MS0 gives MgAuIn (F-43m) an E_f of -0.53 eV per atom.

PET-OMat-S (machine-learned potential) predicts that CsTlBa2Br6 (R3) has an E_f of -1.98 eV per atom.